## amorphous InGaZnO4 of low density (5.53 g/cm³), O atom (bonded to 1 In, 1 Ga and 1 Zn; 3.22 Å from the defect) at interstitial H (charge -1; as H on metal; nearest metals Zn at 1.6 Å, Zn at 1.7 Å, Zn at 2.5 Å, Zn at 2.9 Å and Zn at 3.1 Å)
r²SCAN results
remark: such values missed their lab check; a learned potential made the glass; usually not the lowest form at this charge; includes a lasting rearrangement of the glass
¹⁷O NMR quadrupolar coupling parameter C_Q: 5.01 MHz
electric-field-gradient (EFG) asymmetry η: 0.48